DFT results

amorphous InGaZnO₄ with a low mass density of 5.24 g cm⁻³, Ga atom (bonded to 4 O; 3.15 Å from the defect) at interstitial H (charge +1; as a hydroxyl; nearest metals Ga at 2.4 Å, Ga at 2.5 Å, Zn at 2.9 Å, Zn at 3.1 Å and Ga at 3.2 Å); HSE06 on r2SCAN geometries (remark: such values missed their lab check; a learned potential made the glass); ⁷¹Ga quadrupole coupling constant (C_Q) 10.0 MHz
glassy Ga₂O₃, Ga atom (bonded to 5 O; 3.06 Å from the defect) at interstitial H (charge -1; as a hydroxyl; nearest metals Ga at 2.4 Å, Ga at 2.7 Å, Ga at 2.8 Å, Ga at 2.9 Å and Ga at 3.1 Å); r2SCAN (remark: such values missed their lab check; a learned potential made the glass; metals trap two of the electrons, and in HSE06 such forms are almost never as stable as charge +1); ⁷¹Ga quadrupole coupling constant (C_Q) 11.2 MHz; asymmetry ηQ of the quadrupole coupling tensor 0.86
amorphous oxide with a metal composition of In:Ga:Zn = 3:1:2, Ga atom (bonded to 5 O at 1.86 to 2.06 Å), defect-free, quenched sample 3; HSE06 on r2SCAN geometries (remark: such values missed their lab check; a learned potential made the glass); ⁷¹Ga quadrupole coupling constant (C_Q) -18.1 MHz
amorphous oxide with a metal composition of In:Ga:Zn = 1:1:2, Ga atom (bonded to 4 O; 3.05 Å from the defect) at an O vacancy (charge 0; the missing O was bonded to 2 In and 2 Zn; nearest metals Zn at 1.7 Å, In at 2.2 Å, In at 2.6 Å, Zn at 3.0 Å and Ga at 3.1 Å); LAK on r2SCAN geometries (remark: such values missed their lab check; a learned potential made the glass); ⁷¹Ga quadrupole coupling constant (C_Q) 11.9 MHz
amorphous oxide with a metal composition of In:Ga:Zn = 1:3:2, Ga atom (bonded to 4 O; 3.65 Å from the defect) at interstitial H (charge -1; as a hydroxyl; nearest metals Zn at 2.4 Å, Zn at 2.5 Å, Ga at 2.5 Å, Zn at 2.8 Å and In at 3.1 Å); HSE06 on r2SCAN geometries (remark: such values missed their lab check; a learned potential made the glass; metals trap two of the electrons, and in HSE06 such forms are almost never as stable as charge +1; includes a lasting rearrangement of the glass); ⁷¹Ga quadrupole coupling constant (C_Q) -17.6 MHz
amorphous In-Ga oxide (In:Ga = 1:2), Ga atom (bonded to 4 O; 3.71 Å from the defect) at an O vacancy holding one H (charge +1; as H on metal; the missing O was bonded to 4 In; nearest metals In at 2.1 Å, In at 2.2 Å, In at 2.3 Å, Ga at 3.3 Å and In at 3.6 Å); r2SCAN (remark: such values missed their lab check; a learned potential made the glass); ⁷¹Ga quadrupole coupling constant (C_Q) 21.6 MHz; asymmetry ηQ of the quadrupole coupling tensor 0.43
amorphous oxide with a metal composition of In:Ga:Zn = 2:1:3, Ga atom (bonded to 4 O; 3.30 Å from the defect) at interstitial H (charge +1; as a hydroxyl; nearest metals Zn at 2.3 Å, In at 2.3 Å, Zn at 2.4 Å, Ga at 2.7 Å and Zn at 3.0 Å); HSE06 on r2SCAN geometries (remark: such values missed their lab check; a learned potential made the glass); ⁷¹Ga quadrupole coupling constant (C_Q) 17.3 MHz
amorphous oxide with a metal composition of In:Ga:Zn = 1:4:1, Ga atom (bonded to 4 O; 3.77 Å from the defect) (the lower in coupling of 2 such) at an O vacancy holding one H (charge -1; as H on metal; the missing O was bonded to 1 In and 2 Ga; nearest metals Ga at 1.4 Å, In at 1.9 Å, Ga at 2.1 Å, In at 3.4 Å and Ga at 3.5 Å); LAK on r2SCAN geometries (remark: such values missed their lab check; a learned potential made the glass; metals trap two of the electrons, and in HSE06 such forms are almost never as stable as charge +1); ⁷¹Ga quadrupole coupling constant (C_Q) 25.4 MHz